DFT results

monoclinic ZnAg2SiO4 [Pc, no. 7]
functional: DFT (r2SCAN)
largest Pockels coefficient: 5.83 pm/V
largest n3r: 47.9 pm/V
largest n3r over the permittivity along the field: 4.96 pm/V

tetragonal Na3PS4 [P-421c, no. 114]
functional: DFT (r2SCAN)
largest Pockels coefficient: 2.62 pm/V
largest n3r: 19.9 pm/V
largest n3r over the permittivity along the field: 2.22 pm/V

hexagonal HfAg2F6 [P-62m, no. 189]
functional: DFT (r2SCAN)
largest Pockels coefficient: 1.68 pm/V
largest n3r: 8.66 pm/V
largest n3r over the permittivity along the field: 1.17 pm/V

cubic AuSrBaSb [F-43m, no. 216]
functional: r2SCAN and r2SCAN+rVV10
largest Pockels coefficient: 1.85 pm/V
largest n3r: 124 pm/V
largest n3r over the permittivity along the field: 4.53 pm/V
refractive index: 4.064